{"compound": "solid Hf(C8H13O3)4 (C8H13O3 has SMILES CC([O-])=CC(=O)OC(C)(C)C)", "system": "molecular crystal, space group I41/a, 2 formula units per primitive cell, hypothetical packing copied from the Zr analogue", "method": "PBE0-D4//rev-vdW-DF2", "remark": "the same calculation in rev-vdW-DF2 missed its lab check on differences between like compounds", "static energy of sublimation ΔE_sub, phonons and molecular vibrations excluded [kJ mol⁻¹]": 165.9, "Δ_subH at 298 K [kJ mol⁻¹]": 161.6, "D4 dispersion contribution to the static sublimation energy [kJ mol⁻¹]": 184.0}
{"compound": "CH2NH adsorbed on Si-terminated C54-TiSi2(111)", "method": "optB88-vdW//rev-vdW-DF2", "remark": "the same calculation in rev-vdW-DF2 missed its lab check on binding energies", "G_ads (harmonic), 10 Pa, 200 °C [eV]": -0.36, "G_ads (harmonic), 10 Pa, 300 °C [eV]": -0.09, "G_ads (harmonic), 10 Pa, 400 °C [eV]": 0.18}
{"compound": "+2 charge state of the peroxide created when holes self-trap in amorphous 1:1:4 In-Ga-Zn oxide", "system": "localized within a few Å of an O site at the valence band maximum, originally coordinated by two Zn (1.86, 1.89 Å) and one In (1.97 Å)", "method": "DFT (r2SCAN)", "remark": "a learned potential made the glass; not checked against measurements, and a related check on crystals missed; one site in one model; the holes would rather be in the valence band", "transition level (0/2+) below E_c [eV]": 1.84, "transition level (0/2+) above E_v [eV]": -0.64}
{"compound": "Ni-terminated δ-Ni2Si(001) with a flat, clean surface", "system": "cleavage plane chosen to leave the surface layer 0.64 Å above the adjacent (Si) layer, primitive (1×1) cell", "method": "PBEsol + Boltzmann transport", "remark": "the same calculation in r2SCAN missed its lab check on pure metals", "diffuse scattering fraction 1 - p (0 for specular scattering)": 0.187, "direction-averaged (ρ − ρ_bulk)·d per surface of a thick film [μΩ cm nm]": 3.41, "(ρ_film − ρ_0)·t/2 for a thick film with two identical surfaces, j ∥ [010] [μΩ cm nm]": 3.87, "(ρ_film − ρ_0)·t/2 for a thick film with two identical surfaces, j ∥ [100] [μΩ cm nm]": 2.94, "drift-momentum loss fraction 1 − p on electron scattering, as calculated before relaxation (specular = 0)": 0.173, "fully diffuse value of one surface's contribution to (ρ − ρ_0)d in a thick film [μΩ cm nm]": 18.23}